Calculated properties

| crystal | space group | case | theory | remark | result |
|---|---|---|---|---|---|
| ZrSi2 | Cmcm, no. 63 | substitutional scandium impurity at the silicon site, the lowest of the inequivalent sites, rich limits set by the pure elements or spontaneous vacancies, ignoring other compounds | r²SCAN | not checked against measurements | heat of solution of bulk scandium at the Zr-rich limit -0.09 eV; heat of solution of bulk scandium at the Si-rich limit 0.70 eV |
| amorphous Ga-Zn oxide (Ga:Zn = 1:5) | - | O atom (neighbours Zn at 1.79 Å (which has 3 O), Zn at 1.91 Å (4 O), Zn at 1.91 Å (4 O); 3.02 Å from the defect) at an O vacancy (charge 0; the missing O was bonded to 1 Ga and 2 Zn; nearest metals Ga at 1.5 Å, Zn at 1.5 Å, Zn at 2.2 Å, Zn at 3.2 Å and Zn at 3.6 Å), 1 eV broadening, energy scale calibrated to ZnO's measured peak | LAK with a full core hole on r²SCAN geometries | not checked against measurements; a learned potential made the glass | peak absorption cross section at the oxygen K edge (1st peak out of 4) 0.83 Mb; O K-edge XAS peak cross-section (peak 2 of 4) 0.74 Mb; absolute height of the 3rd of 4 oxygen K-edge absorption peaks 0.51 Mb; absolute height of the 4th of 4 oxygen K-edge XAS peaks 0.51 Mb |
| SiO2 | P3121 | cleavage on the (01-12) plane, α-quartz structure, cut between atomic planes 0.23 Å apart, with O outermost on one side and Si on the other | r²SCAN | may depend on the slab's thickness; the indices depend on the axes' setting, which may be turned 180° about c from the usual one | unrelaxed W_sep at large separation 6.950 J m-2 |
| initially bare Mo(100), after adsorbing 1.3 H per nm² | - | reaction 1/2 H2(g) → H(surface), 0.79 nm² cell | rev-vdW-DF2//r²SCAN+rVV10 | r2SCAN+rVV10 missed its lab check; r2SCAN+rVV10's magnetism here may be an artefact | average reaction energy from zero to this coverage -0.72 eV |
| amorphous In-Ga-Zn-O (In:Ga:Zn = 2:1:3) | - | O atom (bonded to 1 In, 1 Ga and 2 Zn; 2.81 Å from the defect) at an O vacancy with one H 3.7 Å away (charge +1; as H on metal; the missing O was bonded to 3 In and 2 Zn; the metals nearest to the vacant site are Zn at 2.2 Å, In at 2.2 Å, In at 2.3 Å, In at 2.5 Å and Zn at 2.5 Å) | r²SCAN | such values missed their lab check; a learned potential made the glass | ¹⁷O quadrupolar coupling constant C_Q -2.20 MHz; electric-field-gradient (EFG) asymmetry η 0.71 |
| reaction Rh(Me-amd)(CO)2* → Rh(Me-amd)(CO)* + CO* on Rh(111) precovered with 5.1 C2H5 per nm² | - | 1.57 nm² cell, Me-amd: N,N'-dimethylacetamidinate | optB88-vdW//rev-vdW-DF2 | the same calculation in rev-vdW-DF2 missed its lab check on clean surfaces' barriers | ETS(covered) − ETS(clean), both relative to the gas phase 1.82 eV |
| reaction SiCl4* → SiCl3* + Cl* on Si-terminated CoSi2(111) precovered with 2.7 Me-amd per nm² | - | 1.49 nm² cell, Me-amd: N,N'-dimethylacetamidinate | optB88-vdW//rev-vdW-DF2 | the same calculation in rev-vdW-DF2 missed its lab check on clean surfaces' barriers; the layer has a lower arrangement that the search missed; the barrier may be too low, as DFT didn't follow the whole path | energy barrier for the surface reaction from the adsorbed initial state 0.76 eV; ETS relative to the gas-phase reactant -0.33 eV |
| Si vacancy near the interface between SiO2 and relaxed Si0.75Ge0.25(001) | - | 7.9 Å into the Si0.75Ge0.25 from interface 1, at a site bonded to 1 Ge + 3 Si | HISS | one site in one model; the defect moves or rebonds away from this site; the same calculation in HSE06 missed its lab check | effective electron correlation energy, U_eff, of the defect in charge state 0 0.30 eV; effective electron correlation energy, U_eff, of the defect in charge state -1 0.47 eV |
| Si–Si bond scission by aqueous OH⁻ in Si(OH)3-Si(GeH3)3 (SiGe cluster model) | - | 3 further explicit waters, etchant at 1 mol/L, associative path | PBE0-D3(BJ)/SMD//B3LYP-D4 | this method missed its lab check | free energy of the pre-reaction complex with respect to the isolated reactants at 25 °C -22.2 kJ/mol; activation free energy ΔG‡ from the isolated reactants to TS1 at 25 °C (H transfer with formation of the Si-O bond) 41.7 kJ/mol; Gibbs free energy of the first intermediate (adduct) relative to the separated reactants at 25 °C 12.3 kJ/mol; G_rel of intermediate 2 after bond scission and attachment of a new group to the center (25 °C, reference: separated reactants) -43.3 kJ/mol; G_rel of the 3rd TS (H transfer, T = 25 °C, zero at separated reactants) -25.2 kJ/mol; Gibbs free energy of the product complex relative to the separated reactants at 25 °C -86.3 kJ/mol |
| monoclinic HfO2 | P21/c | N on O's site next to Nb on Hf's site, charge -1, spin 1/2, on the O site with 4 Hf at a mean 2.20 Å, about C1 symmetry, nucleus: O with 3 Hf at 2.13 to 2.25 Å and 1 Nb at 2.17 Å, 2.17 Å from the atom with the most spin | DD-PBE0 on HSE06 geometries | the sign means little, as η is near 1 | ¹⁷O NQCC -1.27 MHz |
| β-Ga2O3 | C2/m, no. 12 | vacant oxygen site complexed with a substitutional lithium impurity at the gallium site, on the Ga site with 4 O neighbours at a mean 1.84 Å and the O site with 3 Ga neighbours at a mean 1.91 Å, net spin 1 μB at charge +1 and 0 μB at charge 0 | HISS | such barriers missed their lab check, and real ones can be far lower | classical electron trapping barrier from configuration-coordinate potential energy curves, defect charge +1 before capture 0.82 eV; ΔEb for e⁻ capture (Marcus), initial charge state +1 0.96 eV |
| 4H-SiC | - | silicon-on-carbon antisite complexed with a substitutional arsenic impurity at the silicon site, 4H polytype, charge 0, spin 1/2, on the hexagonal site of C and the quasi-cubic site of Si, about Cs symmetry, nucleus: C with 3 Si at 1.87 to 1.88 Å and 1 As at 1.97 Å, 1.97 Å from the atom with the most spin, mean of 2 alike | HSE | this charge is never the stable one | smallest-magnitude principal component of the carbon-13 HFC tensor 65.2 MHz; principal ¹³C hyperfine coupling constant of intermediate magnitude 65.6 MHz; A(¹³C) principal value (largest in magnitude) 94.3 MHz; core-polarization correction to the ¹³C Fermi-contact hyperfine coupling -9.79 MHz |
| the reaction Ta(CH3)3Cl2* → Ta(CH3)3Cl* + Cl* on Al-terminated Al3Ta(110) precovered with 17.2 H per nm² | - | 1.4 nm² cell | harmonic transition-state theory on RPBE//rev-vdW-DF2 | the surface itself rearranges; the layer rearranges into a higher form than its reference, and a lower one may exist; the barrier may be too high, as the path starts above the reactants' lowest state; the search may have missed a lower arrangement of the layer; may include a further rebuilding of the surface; may be too fast, as any rise to the separated fragments isn't counted; the reactant is unbound in this method, so this means little | log10 of the forward rate coefficient in s⁻¹ at 200 °C 3.2; log10 of the forward rate coefficient in s⁻¹ at 300 °C 4.9; log10 of the forward rate coefficient in s⁻¹ at 400 °C 6.2 |
| clean Ni(111) | - | surface Ni atom (bonded to H and 9 Ni; level with the adsorbate-free surface's top heavy atom; one of 2 alike) beside the adsorbed product of the step N2H4 → NHNH2* + H* (N2H4 dissociates at a bond to H), coverage 1.20 per nm² | r²SCAN+rVV10 | the product may have lower forms | r(Ni-H) 1.69 angstrom; smallest bonded Ni–Ni distance 2.40 angstrom; longest Ni–Ni bond 2.48 angstrom |
| cubic BN | - | substitutional manganese impurity at the boron site, charge +2, spin 1, about Td symmetry, nucleus: B with 4 N at 1.55 to 1.57 Å, 4.44 Å from the atom with the most spin, mean of 12 alike | r²SCAN on HSE06 geometries | in a test radical the isotropic part was over 25% off the all-electron value | ¹¹B isotropic HFCC 0.34 MHz; A_dip(¹¹B) (A∥ = A_iso + 2A_dip) 0.29 MHz |
| the gas-phase protolysis AlH2(C2H5) + H2 → AlH3 + C2H6 | - | - | PBE0-D3(BJ)//ωB97X-D3(BJ) | the same calculation in ωB97M-V missed its lab check on activation energies | enthalpy of activation at 298 K (singlet pathway, from separated reactants) 83.1 kJ/mol |